{"formula": "ScNi4As2", "sg": "P42/mnm, #136", "case": "r2SCAN-optimized geometry", "xc": "PBEsol", "G/A (ballistic) across (001) [×10¹⁵ S/m²]": 0.579, "G/A (ballistic) across (100) [×10¹⁵ S/m²]": 0.331, "G/A (ballistic) across (110) [×10¹⁵ S/m²]": 0.342, "G/A (ballistic) across (101) [×10¹⁵ S/m²]": 0.538, "G/A (ballistic) across (111) [×10¹⁵ S/m²]": 0.513}
{"formula": "amorphous In-Ga-Zn oxide (In:Ga:Zn = 5:1:6)", "case": "In atom (bonded to 5 O; 3.97 Å from the defect) at an O vacancy holding one H (charge +1; as H on metal; the missing O was bonded to 3 In; nearest metals In at 2.1 Å, In at 2.3 Å, In at 2.6 Å, In at 2.9 Å and In at 3.3 Å)", "xc": "HSE06 on r2SCAN geometries", "remark": "such values missed their lab check, which had only other elements; a learned potential made the glass", "¹¹⁵In NMR quadrupolar coupling parameter C_Q [MHz]": 168}
{"formula": "Cl substituting for Ni at the coincidence interface of NiAl(110) with two sheets of graphene", "case": "one solute atom per 1.04 nm², matched at 9:20 surface cells, rotated by 30°, graphene strained by 0.8% and -1.2%", "xc": "RPBE+D4", "remark": "not checked against measurements; an idealized interface, with no sites tried inside the graphene; the solute relaxes over 1 Å off that site", "E_seg,min (from a substitutional site in bulk NiAl, negative if bound) [eV]": -3.83}
{"formula": "surface-bound BH on the (111) facet of nickel", "case": "lateral cell area: 0.85 nm²", "xc": "r2SCAN+rVV10//rev-vdW-DF2", "remark": "not checked against measurements; lies above a mixture of thinner and denser layers in rev-vdW-DF2", "average formation energy per adsorbate at a coverage of 16.5 nm⁻², relative to gas-phase BH3 and H2 [eV]": -1.41}
{"formula": "amorphous InGaZnO4", "case": "O atom (neighbours Ga at 1.92 Å (which has 4 O), Ga at 1.94 Å (4 O), Zn at 1.99 Å (5 O), In at 2.28 Å (6 O); 2.47 Å from the defect) at an O vacancy (charge +2; the missing O was bonded to 2 In and 1 Ga; nearest metals Ga at 2.4 Å, In at 2.5 Å, In at 2.5 Å, Ga at 3.0 Å and Zn at 3.1 Å), 1 eV broadening, energy scale calibrated to ZnO's measured peak", "xc": "r2SCAN with half a core hole", "remark": "not checked against measurements; a learned potential made the glass", "O K-edge absorption intensity at the top of peak 1 of 3 (as a cross section) [Mb]": 1.64, "σ_abs at O K-edge peak 2 of 3 [Mb]": 0.77, "maximum cross-section of the 3rd of 3 peaks in the O K-edge absorption spectrum [Mb]": 0.54}
{"formula": "α-quartz SiO2", "sg": "P3221", "case": "C on O's site next to interstitial Cu, charge 0, spin 1/2, about C1 symmetry, nucleus: O with 2 Si at 1.61 to 1.63 Å, 2.79 Å from the atom with the most spin", "xc": "HSE06", "isotropic ¹⁷O hyperfine constant A_iso [MHz]": -3.62, "¹⁷O anisotropic hfi parameter (A∥ − a)/2 [MHz]": -3.23, "eQV_zz/h at the ¹⁷O nucleus [MHz]": -5.19, "ηQ": 0.29, "Voronoi spin population of the atom [electrons]": 0.018, "s-orbital spin population in the atom's PAW sphere [electrons]": 0.001}
{"formula": "gaseous MoH2Cl3", "case": "name: trichlorodihydridomolybdenum", "xc": "PBE0-D3(BJ)//ωB97X-D3(BJ)", "remark": "not checked against measurements", "VIE [eV]": 9.01, "adiabatic ionisation energy to the rearranged cation [eV]": 8.36, "vertical electron affinity [eV]": 1.87, "AEA [eV]": 2.56, "vertical photodetachment energy of the anion [eV]": 3.30}
{"formula": "gas-phase reaction Hf(NEt2)4 → HfH(NEt2)3 + EtN=CHMe", "xc": "PBE0-D3(BJ)", "remark": "not checked against measurements", "molar enthalpy of reaction, Δ_rH_m, at 298 K [kJ/mol]": 169.8, "reaction entropy change at 298 K, 1 bar [J/(mol K)]": 194}
{"formula": "AlN (wurtzite), Y content 50% of cation sites", "case": "σ = 0, Al24Y24N48 SQS (one configuration), homogeneous P reversal, wurtzite → h-BN-like → inverted wurtzite", "xc": "LDA", "c-axis spontaneous polarization, half the polarization change on switching [μC/cm²]": 82.3}
{"formula": "Si(111):H with a single H on every topmost Si atom", "case": "surface Si atom (bonded to H and 2 Si, and to O of the adsorbate; 0.2 Å above the adsorbate-free surface's top heavy atom) beside reacted N2O (split into N2 (with no bond to the surface) and O (on Si)), coverage 0.87 × 10¹⁴ cm⁻²", "xc": "PBEsol ΔSCF on r2SCAN+rVV10 geometries", "remark": "other products may be lower", "Si 2p3/2 core ionization energy (relative to the vacuum level of the surface with no adsorbate, calibrated using one experimental peak) [eV]": 104.85, "Si 2p3/2 CLS relative to the substrate component [eV]": 0.73}
{"formula": "Si in place of one Ti atom 4.7 Å below the Si-terminated C54-TiSi2(111) surface", "case": "axis convention a < b < c", "xc": "BEEF-vdW on rescaled rev-vdW-DF2 geometries", "remark": "the same calculation in rev-vdW-DF2 missed its lab check on pure metals; the clean surface is partly reconstructed", "formation energy of substitutional Si on the Ti site (referenced to the elemental solids) [eV]": 4.09}
{"formula": "amorphous indium gallium zinc oxide with an atomic ratio of In:Ga:Zn = 4:2:3", "case": "O atom (bonded to 1 In, 1 Ga and 2 Zn; 2.99 Å from the defect) at an O vacancy (charge +2; the missing O was bonded to 1 In, 1 Ga and 1 Zn; nearest metals Zn at 2.1 Å, Ga at 2.4 Å, In at 2.5 Å, In at 3.0 Å and Zn at 3.0 Å)", "xc": "r2SCAN", "remark": "such values missed their lab check; a learned potential made the glass", "¹⁷O C_Q [MHz]": -2.52, "asymmetry parameter η of the electric field gradient tensor": 0.89}
{"formula": "tungsten", "sg": "Im-3m, #229", "case": "1/2[1-11](110) slip, 3% tensile strain normal to the plane, including the work done against the constant normal stress", "xc": "r2SCAN", "magnitude of the slip displacement vector [Å]": 2.744}
{"formula": "rhodium", "sg": "Fm-3m, #225", "case": "bismuth replacing rhodium at the intrinsic stacking fault on the (111) plane", "xc": "r2SCAN", "remark": "not checked against measurements", "ΔE_seg (site adjacent to the fault plane, nearest position, negative = segregation favored) [eV]": -0.107}
{"formula": "amorphous indium gallium zinc oxide with an atomic ratio of In:Ga:Zn = 2:2:1", "case": "O atom (of a hydroxyl; neighbours Ga at 1.89 Å (which has 4 O), In at 2.17 Å (6 O); H at 0.994 Å; 0.99 Å from the defect) at interstitial H (charge +1; as a hydroxyl; nearest metals Ga at 2.4 Å, In at 2.5 Å, Ga at 2.7 Å, Ga at 2.8 Å and In at 3.2 Å), 1 eV smearing, energy calibration from the experimental ZnO peak position", "xc": "r2SCAN with half a core hole", "remark": "not checked against measurements; a learned potential made the glass", "O K-edge absorption intensity at the top of peak 1 of 2 (as a cross section) [Mb]": 0.41, "σ_abs at O K-edge peak 2 of 2 [Mb]": 1.56}
{"formula": "second transition state in the aqueous cleavage of the Si-O bond of Si(C2H5)(OH)2-OSiH3 (a cluster model of a low-k film or a silane's monolayer) by F⁻", "case": "3 further explicit waters, etchant at 1 mol/L, associative path; at this point: Si-O breaks", "xc": "ωB97M-V/SMD//B3LYP-D4", "Si-O Wiberg bond order (bond to the leaving group)": 0.23, "intrinsic atomic orbital partial charge on the central silicon atom [e]": 1.82, "IAO charge q(O) of the leaving atom [e]": -1.03}
{"formula": "Heusler Cu2TiIn", "sg": "Fm-3m", "case": "r2SCAN structure", "xc": "PBEsol + Boltzmann transport with a constant mean free path", "remark": "the same calculation in r2SCAN missed its lab check", "ordinary low-field Hall coefficient RH at 295 K (negative for electrons) [×10⁻¹⁰ m³/C]": -2.19}
{"formula": "near-interface V_O, amorphous HfO2 on 1L WSe2", "case": "2.0 angstroms inside the HfO2 (amorphous) from interface 1", "xc": "r2SCAN+rVV10", "remark": "one site in one model; a metastable level in HSE06; the same calculation in HSE06 missed its lab check", "CTL (+1/0) referenced to the VBM of single-layer WSe2 [eV]": 1.39}
{"formula": "gaseous MnH(CO)3", "case": "name: tricarbonylhydridomanganese", "xc": "r2SCAN-D4//ωB97X-D3(BJ)", "remark": "not checked against measurements; a ground state's spin is unsure", "VIE [eV]": 7.99, "adiabatic ionization energy [eV]": 8.10, "vertical electron affinity [eV]": 1.52, "AEA [eV]": 2.00}
{"formula": "WAl5", "sg": "P6322", "case": "(10-11) surface, outer planes as cut: Al/Al/Al/Al at depths of 0.0/0.3/0.6/1.0 Å, number 2 by rising energy of 3 such terminations, which differ deeper down", "xc": "r2SCAN+rVV10//rev-vdW-DF2", "remark": "not checked against measurements", "work function Φ [eV]": 4.28}
{"formula": "(La, Al) co-substituted perovskite SrTiO3 (1 La on Sr sites and 1 Al on Ti sites per 4 formula units)", "case": "most stable arrangement identified, cell fully relaxed at 0 GPa", "xc": "LDA", "remark": "not checked against measurements", "relative energy ΔE referenced to 0.75 perovskite SrTiO3 and 0.25 perovskite LaAlO3 [meV per formula unit]": 22.8}
{"formula": "amorphous In-Ga-Zn oxide (In:Ga:Zn = 1:2:1)", "case": "O atom (bonded to 1 Ga and 2 Zn; 2.35 Å from the defect) at an O vacancy (charge 0; the missing O was bonded to 1 In and 2 Ga; nearest metals Ga at 1.4 Å, In at 1.7 Å, Ga at 2.9 Å, Zn at 3.3 Å and Ga at 3.4 Å)", "xc": "HSE06 on r2SCAN geometries", "remark": "such values missed their lab check; a learned potential made the glass", "¹⁷O C_Q [MHz]": -3.39}
{"formula": "gas-phase electron–RuO3F2 collision process yielding the RuO3F⁺ fragment ion, a neutral F atom and 2 free electrons", "xc": "r2SCAN-D4//ωB97X-D3(BJ)", "remark": "not checked against measurements; the double hybrid and the other functionals disagree", "thermodynamic energy threshold E_thr at 0 K [eV]": 12.37}
{"formula": "an O vacancy near the interface of amorphous HfO2 on amorphous In2O3", "case": "6.5 Å into the amorphous In2O3 from interface 1, at a site bonded to 4 In", "xc": "TASK", "remark": "one site in one model; the glass itself may hold the carrier; a lower structure may be missing; the same calculation in HSE06 missed its lab check", "+2/0 CTL referenced to the VBM of amorphous In2O3 [eV]": 1.97}